According to r2SCAN+DMFT at 600 K with a fixed double counting, paramagnetic, from the conductivity under 0.5 eV, orthorhombic ErMn2B6 (Immm, no. 71) has a DMFT plasma frequency from the optical conductivity below 0.5 eV of 3.78 eV.
According to r2SCAN+DMFT at 600 K with a fixed double counting, paramagnetic, from the conductivity under 0.5 eV, hexagonal Lu3Mn3Ga2Si (P-62m, no. 189) has a DMFT plasma frequency from the optical conductivity below 0.5 eV of 3.02 eV.
According to r2SCAN+DMFT at 600 K with no U on the anions, paramagnetic, from the conductivity under 0.5 eV, ScTi9N10 (P-1) has a DMFT plasma frequency from the optical conductivity below 0.5 eV of 6.71 eV.
At the r2SCAN+DMFT at 600 K with a fixed double counting, paramagnetic, from the conductivity under 0.5 eV level, orthorhombic MnCoSi shows a DMFT plasma frequency from the optical conductivity below 0.5 eV of 3.38 eV.
According to r2SCAN+DMFT at 600 K with no U on the anions, paramagnetic, from the conductivity under 0.5 eV, rocksalt TiN (Fm-3m, no. 225) has a DMFT plasma frequency from the optical conductivity below 0.5 eV of 7.24 eV.
According to r2SCAN+DMFT at 600 K with no U on the anions, paramagnetic, from the conductivity under 0.5 eV, monoclinic ZnTi5N6 (C2/m, no. 12) has a DMFT plasma frequency from the optical conductivity below 0.5 eV of 4.81 eV.
At the r2SCAN+DMFT at 600 K with no U on the anions, paramagnetic, from the conductivity under 0.5 eV level, hexagonal Ti3SnN2 (P6_3/mmc, no. 194) shows a DMFT plasma frequency from the optical conductivity below 0.5 eV of 4.65 eV.
At the r2SCAN+DMFT at 600 K with a fixed double counting, paramagnetic, from the conductivity under 0.5 eV level, orthorhombic MnCo6Si (Amm2, no. 38) (double counting: fixed, bands: r2scan, kelvin: 600, wavelength: 5000) shows a DMFT plasma frequency from the optical conductivity below 0.5 eV of 4.44 eV.
According to r2SCAN+DMFT at 600 K with a fixed double counting, paramagnetic, from the conductivity under 0.5 eV, orthorhombic ZrCoH3 (Cmcm, no. 63) has a DMFT plasma frequency from the optical conductivity below 0.5 eV of 3.67 eV.
At the r2SCAN+DMFT at 600 K with a fixed double counting, paramagnetic, from the conductivity under 0.5 eV level, orthorhombic Mn2Co3Si (Cmmm, no. 65) shows a DMFT plasma frequency from the optical conductivity below 0.5 eV of 3.39 eV.
According to r2SCAN+DMFT at 600 K with a fixed double counting, paramagnetic, from the conductivity under 0.5 eV, tetragonal ScMn2Ga5 (I4/mmm, no. 139) has a DMFT plasma frequency from the optical conductivity below 0.5 eV of 3.88 eV.
According to r2SCAN+DMFT at 600 K with no U on the anions, paramagnetic, from the conductivity under 0.5 eV, gamma-Ti3O5 has a DMFT plasma frequency from the optical conductivity below 0.5 eV of 2.63 eV.